First-principles data

formula; space group; case; theory; remark; log₁₀(N_vac/N_host) for a trapped O fraction of 0.5 at T = 100 °C; log₁₀(N_vac/N_host) for a trapped O fraction of 0.5 at T = 400 °C; log₁₀(N_vac/N_host) for a trapped O fraction of 0.5 at T = 800 °C
TiTaN₂; #141; O bound to the N vacancy; r2SCAN; "not checked against measurements; the real crystal is probably full of vacancies, unlike this ideal one"; -54.6; -30.6; -19.5